Computed values

4H-silicon carbide (P63mc, no. 186), substitutional Cl impurity at the C site, in its lowest form at each charge
functional: HSE06
remark: its two charges lie on unlike sites or axes; not checked against measurements
ε(+3/+2) − E_VBM at ΔV/V = -1.5% (hydrostatic): 1.806 eV
ε(+3/+2) − E_VBM at ΔV/V = +1.5% (hydrostatic): 1.758 eV
thermodynamic transition level ε(+3/+2) relative to the valence band maximum under -2% biaxial strain in the (001) plane: 1.736 eV
thermodynamic transition level ε(+3/+2) relative to the valence band maximum under +2% biaxial strain in the (001) plane: 1.625 eV
ε(+3/+2) − E_VBM for the lowest-energy orientation under [100] uniaxial stress at -1% strain: 1.709 eV
ε(+3/+2) − E_VBM for the lowest-energy orientation under [100] uniaxial stress at +1% strain: 1.725 eV

wurtzite aluminum nitride, Al on the N site, in its lowest form at each charge
functional: HSE06
remark: not checked against measurements
ε(0/-1) − E_VBM at ΔV/V = -1.5% (hydrostatic): 4.084 eV
ε(0/-1) − E_VBM at ΔV/V = +1.5% (hydrostatic): 4.009 eV
thermodynamic transition level ε(0/-1) relative to the valence band maximum under -2% biaxial strain in the (001) plane: 4.409 eV
ε(0/-1) − E_VBM for the lowest-energy orientation under [100] uniaxial stress at -1% strain: 4.062 eV
ε(0/-1) − E_VBM for the lowest-energy orientation under [100] uniaxial stress at +1% strain: 3.942 eV

monoclinic HfO2 (P21/c), Te on O's site, in its lowest form at each charge
functional: HSE06
remark: the supercell may bias an open shell's anisotropy; not checked against measurements
ε(0/-1) − E_VBM at ΔV/V = -1.5% (hydrostatic): 5.416 eV
ε(0/-1) − E_VBM at ΔV/V = +1.5% (hydrostatic): 5.336 eV
thermodynamic transition level ε(0/-1) relative to the valence band maximum under -2% biaxial strain in the (001) plane: 5.426 eV
thermodynamic transition level ε(0/-1) relative to the valence band maximum under +2% biaxial strain in the (001) plane: 5.348 eV
(0/-1) charge transition level above the VBM at -1% strain under uniaxial stress along [100]: 5.418 eV
(0/-1) charge transition level above the VBM at +1% strain under uniaxial stress along [100]: 5.320 eV